First-principles data

e⁻ + Ru(allyl)(CO)2 → Ru(CO)2⁺ + allyl + 2 e⁻ (gas-phase DI); CCSD(T)//ωB97X-D3(BJ) (remark: not checked against measurements); thermochemical threshold energy at 0 K 10.76 eV
electron-impact ionization of Ir(allyl)(CO)2 in the gas phase with cleavage to allyl⁺ + neutral Ir(CO)2, leaving 2 free electrons; CCSD(T)//ωB97X-D3(BJ) (remark: not checked against measurements); thermochemical threshold energy at 0 K 11.62 eV
gas-phase dissociative electron attachment e⁻ + Mg(OH)(dmap) → Mg(OH)⁻ + dmap, dmap: 1-dimethylamino-2-propoxo; r2SCAN-D4//ωB97X-D3(BJ) (remark: not checked against measurements); thermochemical threshold energy at 0 K 3.43 eV
electron-impact ion-pair formation from gas-phase PCl2(NiPr2) giving PCl(NiPr2)⁺ and Cl⁻; ωB97M-V//ωB97X-D3(BJ) (remark: not checked against measurements); thermochemical threshold energy at 0 K 6.29 eV
gas-phase dissociative ionization e⁻ + Cr(CO)4(PMe3) → Cr(CO)3(PMe3)⁺ + CO + 2 e⁻; PBE0-D3(BJ)//ωB97X-D3(BJ) (remark: not checked against measurements; a ground state's spin is unsure); thermochemical threshold energy at 0 K 7.80 eV
gas-phase dissociative electron attachment e⁻ + V(NtBu)Br3 → V(NtBu)Br2⁻ + Br; r2SCAN-D4//ωB97X-D3(BJ) (remark: not checked against measurements; the double hybrid and the other functionals disagree); thermochemical threshold energy at 0 K 1.06 eV
gas-phase dissociative ionization e⁻ + SeMe(NEt2) → Se(NEt2) + CH3⁺ + 2 e⁻; ωB97M-V//ωB97X-D3(BJ) (remark: not checked against measurements); thermochemical threshold energy at 0 K 11.94 eV
the gas-phase dissociative electron attachment e⁻ + TePhCl → TePh + Cl⁻; CCSD(T)//ωB97X-D3(BJ) (remark: not checked against measurements); thermochemical threshold energy at 0 K -0.96 eV
gas-phase dissociative ionization e⁻ + W(CO)4(NMe3) → W(CO)4⁺ + NMe3 + 2 e⁻; PBE0-D3(BJ)//ωB97X-D3(BJ) (remark: not checked against measurements); thermochemical threshold energy at 0 K 9.96 eV
gas-phase dissociative ionization e⁻ + TeH(NHtBu) → TeH⁺ + NHtBu + 2 e⁻; ωB97M-V//ωB97X-D3(BJ) (remark: not checked against measurements); thermochemical threshold energy at 0 K 10.98 eV
the gas-phase dissociative ionization e⁻ + Cr(CO)5(OH2) → Cr(CO)4(OH2) + CO⁺ + 2 e⁻; r2SCAN-D4//ωB97X-D3(BJ) (remark: not checked against measurements); thermochemical threshold energy at 0 K 15.42 eV
gas-phase dissociative ionization e⁻ + PtMe3(NH2) → PtMe2(NH2) + CH3⁺ + 2 e⁻; PBE0-D3(BJ)//ωB97X-D3(BJ) (remark: not checked against measurements); thermochemical threshold energy at 0 K 11.92 eV
the gas-phase ion-pair formation e⁻ + PCl2(NiPr2) → PCl2⁻ + NiPr2⁺ (rearranged) + e⁻; r2SCAN-D4//ωB97X-D3(BJ) (remark: not checked against measurements); thermochemical threshold energy at 0 K 6.09 eV
the gas-phase dissociative electron attachment e⁻ + Mo(CO)4(py) → Mo(CO)3(py)⁻ + CO, py: pyridine; B2GP-PLYP-D3(BJ)//ωB97X-D3(BJ) (remark: not checked against measurements); thermochemical threshold energy at 0 K 0.27 eV
electron-induced heterolytic dissociation Cr(CO)5(N2) → Cr(CO)4(N2)⁻ + CO⁺ in the gas phase; PBE0-D3(BJ)//ωB97X-D3(BJ) (remark: not checked against measurements); thermochemical threshold energy at 0 K 13.70 eV
dissociative electron ionization of gaseous Co(SiH3)(CO)3 to CO, rearranged Co(SiH3)(CO)2⁺ and 2e⁻; CCSD(T)//ωB97X-D3(BJ) (remark: not checked against measurements; some of this molecule's thresholds have a large triples correction; spin-contaminated); thermochemical threshold energy at 0 K 9.14 eV